DFT results

cubic LiLuNiSn [F-43m, cubic], neutral O interstitial, supercell size: 32 atoms, reference: pure elements by WC (remark: doubtful: it includes the strain energy of another functional's geometry) → formation energy -2.5 eV
triclinic Ti3Te5 [P-1, triclinic], neutral vacancy on the Te sublattice (site 3 of 5), 32-atom host supercell, Te-rich regime by PET-OMAD-S (machine-learned potential) → formation energy 2.9 eV
orthorhombic Sr4MoAlO8 [Cmmm, orthorhombic], neutral Mo interstitial, supercell size: 28 atoms, reference: pure elements by WC (remark: doubtful: it includes the strain energy of another functional's geometry) → formation energy 8.3 eV
monoclinic La6NO5 [C2/m, monoclinic], neutral vacancy on the O sublattice (site 1 of 3), supercell size: 36 atoms, reference: pure elements by HSE06 (remark: doubtful: it includes the strain energy of another functional's geometry) → formation energy 6.4 eV
rhombohedral ordered In0.25Al0.75As0.375Sb0.625 [R3m, rhombohedral], neutral vacancy on the Al sublattice (site 4 of 6), supercell size: 48 atoms, reference: pure elements by HSE06 (remark: doubtful: it includes the strain energy of another functional's geometry) → formation energy 4.5 eV
monoclinic ordered In0.2Ga0.4Al0.4P [Cm, monoclinic], neutral vacancy on the P sublattice (next to 1 Al, 1 Ga and 2 In), supercell size: 30 atoms, reference: pure elements by r2SCAN+D4 (remark: doubtful: it includes the strain energy of another functional's geometry) → formation energy 3.2 eV
monoclinic Li4Ca3Si2N6 [C2/m, monoclinic], neutral vacancy on the Li sublattice, supercell size: 30 atoms, reference: pure elements by MACE-MPA-0 (machine-learned potential) → formation energy 1.3 eV
cubic CaLa3Se4 [Pm-3m, cubic], neutral Xe interstitial, supercell size: 32 atoms, reference: pure elements by BEEF-vdW (remark: doubtful: it includes the strain energy of another functional's geometry) → formation energy 6.8 eV